First-principles data

EuAuGe (P-6m2) by GGA-PBEsol → avg. Fermi velocity vF 1.542 10⁵ m/s, near-EF spin polarization 80.09 %, largest atomic spin magnetic moment 6.727 μ_B
NaLi2Ta3O6 (Cm) by PET-OMAD-S (machine-learned potential) → bulk modulus B 152 GPa
RuAl5 (P-62m) by optB88-vdW → theoretical band-gap energy 0.00 eV
FeIr5 (Cmmm), under uniaxial strain of +2.4% in the [100] direction, other dimensions fixed by TPSS → total magnetic moment per atom 0.00 Bohr magnetons per atom